Task: estimate the MS2 result for Nb6InSn (space group Pm-3) (remark: doubtful: the cell and its end members may not have kept one structure).
Answer: mixing energy relative to Nb3Sn and Nb3In in the Pm-3n structure 1.419 meV per atom